Simulation summary

| Crystal | Symmetry | Theory | Result |
|---|---|---|---|
| CuYLa2S5 | No. 62 | r2SCAN meta-GGA | ratio of bulk to shear moduli (K/G) 2.11; compressional wave velocity 5.21 km s⁻¹; S-wave velocity VS 2.81 km s⁻¹; Debye-averaged speed of sound 3.13 km s⁻¹; θD 332 K; κL,min 0.76 W/(m K) |
| Al4PdBa | No. 51 | r2SCAN meta-GGA | average interband ε₂ between 800 and 2500 nm 32 |